Computed values

Rb₂FeRuO₆ (No. 160) by TPSS => N(E) within ~0.4 eV of EF 0.255 states/eV per atom, spin polarization P close to the Fermi level -15.01 %, highest spin magnetic moment among all atomic sites 1.353 Bohr magnetons